First-principles data

We ran SevenNet-0+D3(BJ) (machine-learned potential) on Ca12BiP2Sb3O3 (No. 42) and found that its maximum zone-centre vibrational frequency of the computational cell is 384.0 1/cm and its enthalpy of mixing ΔH_mix from the I4mm end members Ca4BiSbO and Ca4PSbO is 0.164 meV/atom.